Calculations on orthorhombic Al3Co2Pt [No. 65] with r2SCAN+rVV10 yield a calculated electronic band gap of 0.00 eV.
With M11, we obtain for orthorhombic AlGa2P3 [No. 21] a calculated electronic band gap of 6.17 eV.
With HISS, we obtain for rhombohedral BaCoCu2 [No. 166] (remark: doubtful: the cell isn't fully relaxed) a calculated electronic band gap of 0.00 eV.
Calculations on Hg2Cu2S3Te [Cm] with DFT (LDA) yield a calculated electronic band gap of 0.00 eV.
With HSEsol+SOC, we obtain for orthorhombic HfLa2Pt4Sc2Zr [No. 21] (applied [100]–[001] shear of +2.25%) a calculated electronic band gap of 0.00 eV.
With LDA (VWN), we obtain for hexagonal Al6FeGa2 [No. 189] (moments aligned in the same direction) a calculated electronic band gap of 0.00 eV.
Calculations on ZrNbZn6 [Amm2] with DFT (r2SCAN) yield a calculated electronic band gap of 0.00 eV.
With hybrid DFT (HSE06), we obtain for trigonal Mg4S2SeTe [No. 156] a calculated electronic band gap of 2.33 eV.
Calculations on rhombohedral Al3As4Bi3In4 [No. 160] with DFT (PBEsol) yield a calculated electronic band gap of 0.00 eV.
With DFT (PBEsol), we obtain for tetragonal Co2MnTa [No. 123] (120° spin-spiral state) a calculated electronic band gap of 0.00 eV.
With HSE06+D3(BJ), we obtain for monoclinic C6H5ClN2O2 [No. 7] a calculated electronic band gap of 2.24 eV.
Calculations on tetragonal AuCo2Sn [No. 123] with PBEsol+DMFT yield a calculated electronic band gap of 0.00 eV.
With hybrid DFT (HSE06), we obtain for monoclinic PtSe3TeZr [No. 6] (remark: doubtful) a calculated electronic band gap of 0.30 eV.
With HSE06+D3, we obtain for triclinic C6H6N4O2 [No. 2] (at 2 GPa) a calculated electronic band gap of 3.84 eV.
Calculations on tetragonal AgNbO6W [No. 113] with hybrid DFT (HSE06) yield a calculated electronic band gap of 3.81 eV.
Calculations on tetragonal Au8NbW [No. 83] with optB88-vdW yield a calculated electronic band gap of 0.00 eV.
Calculations on K2Li2HfTe4 [C2/m] with HISS yield a calculated electronic band gap of 1.38 eV.
With hybrid DFT (HSE06), we obtain for triclinic AlBiSeTe3Zn [No. 1] a calculated electronic band gap of 1.00 eV.
With hybrid DFT (HSE06), we obtain for tetragonal CaGa6Ir [No. 123] a calculated electronic band gap of 0.00 eV.
In experiments on S (Fddd), the band gap is 2.5 eV. With r2SCAN+D3(BJ)+SOC, we obtain for S [C2/m] a calculated electronic band gap of 0.00 eV.
With evGW@r2SCAN, we obtain for MnN2S2 [P-3m1] a calculated electronic band gap of 1.66 eV.
Calculations on orthorhombic GePd2SiTa2 [No. 26] with vdW-DF3-opt1 yield a calculated electronic band gap of 0.00 eV.
With PBEsol+DMFT, we obtain for tetragonal CuMnRbTe2 [No. 119] (uniaxially strained by +2.4% along [001], zero transverse strain) a calculated electronic band gap of 1.56 eV.
With DFT (r2SCAN), we obtain for orthorhombic Ag3AlCoTi3 [No. 21] a calculated electronic band gap of 0.00 eV.